DFT results

crystal & symmetry & case & functional & result \\
\hline
PdAlIrO6 & P-31c & - & r²SCAN & site moments (Ir) 0.71 μB; site moments (O) 0.15 μB \\
monoclinic AgF$_6$NiSr & No. 14 & - & r²SCAN+U & hole mass (at 10° from [10−1]) 1.5 m_e; hole mass (along b) 2.3 m_e; hole mass (at 13° from [101]) 9.2 m_e \\
monoclinic As$_2$Ba$_2$OZn$_2$ & No. 12 & - & r²SCAN & mean electron effective mass 0.32 electron masses \\
tetragonal Pd$_{15}$SnY$_4$ & No. 123 & 119Sn Mössbauer spectrum & r²SCAN & isomer shift against CaSnO3 or SnO2 (Sn) 1.74 mm/s; quadrupole splitting (Sn) 0.21 mm/s; field gradient Vzz (Sn) -2.53 ×10²¹ V/m²; field gradient's asymmetry (Sn) 0.00 \\
tetragonal AgZn$_3$Zr$_{12}$ & No. 123 & - & r²SCAN & elastic constant (C11) 141 GPa; elastic constant (C12) 75.2 GPa; elastic constant (C13) 75.8 GPa; elastic constant (C33) 142 GPa; elastic constant (C44) 45.4 GPa; elastic constant (C66) 50.4 GPa \\
orthorhombic Ca$_3$S$_7$Sn$_2$ & No. 46 & - & HSE06 & computed band gap 3.14 eV \\
orthorhombic BaPtZn$_3$ & No. 63 & - & r²SCAN & states at Fermi level with spin-orbit coupling 0.43 per eV per atom \\
Sc3AgN & P4/mbm & - & r²SCAN & electrons per atom (filled shells, Sc 3d) 1.7; band centre from the Fermi level (filled shells, Sc 3d) -1.97 eV; electrons per atom (filled shells, Ag 4d) 9.7; band centre from the Fermi level (filled shells, Ag 4d) -5.01 eV; electrons per atom (filled shells, N 2p) 4.3; band centre from the Fermi level (filled shells, N 2p) -4.27 eV \\
tetragonal Sr$_2$Mn$_2$CmO$_7$ & No. 139 & - & HSE06 & sizes of the largest moments within atomic spheres (Cm) 6.68 μB; sizes of the largest moments within atomic spheres (Mn) 3.05 μB \\
trigonal BaMgSi$_2$Zn$_2$ & No. 164 & - & r²SCAN & mean Bader charge (Ba) 1.20 e; mean Bader charge (Mg) 1.61 e; mean Bader charge (Zn) -0.26 e; mean Bader charge (Si) -1.15 e \\
rhombohedral B$_2$InMgO$_6$ & No. 148 & - & r²SCAN & unscreened plasma energy of free electrons 1.66 eV; least unscreened plasma energy over polarisations 0.61 eV; lowest plasmon 1.24 eV; width of clear window above plasmon 0.00 eV; sunlight absorbed by an opaque piece 86 %; daylight through a 10 nm film 88 % \\
orthorhombic FeIr$_2$Si & No. 63 & - & r²SCAN & computed band gap 0.00 eV \\
monoclinic LaNiC$_2$ (lanthanum nickel carbide) & No. 9 & - & r²SCAN & absorption of a small sphere in water (400 to 700 nm) 15 μm²/μm³; absorption of a small sphere in water (700 to 1350 nm) 7.3 μm²/μm³ \\
tetragonal Ga$_2$LaSn & No. 123 & - & r²SCAN & quadrupole coupling size (Ga) 25.8 MHz; highest NQR line (Ga) 13.0 MHz; field gradient Vzz (Sn) 18.5 ×10²¹ V/m²; field gradient's asymmetry (Sn) 0.00 \\
orthorhombic GaIr$_3$La$_3$ & No. 63 & - & r²SCAN & nearest neighbours (Ir–Ga) 2.55 Å; nearest neighbours (Ir–Ir) 2.90 Å; nearest neighbours (La–Ir) 2.95 Å \\
tetragonal AuHfPt & No. 107 & - & r²SCAN & interband ε2 (0.5 eV) 0.15; interband ε2 (0.75 eV) 2.0; interband ε2 (1 eV) 4.1; interband ε2 (1.25 eV) 6.6; interband ε2 (1.5 eV) 13; interband ε2 (2 eV) 7.9 \\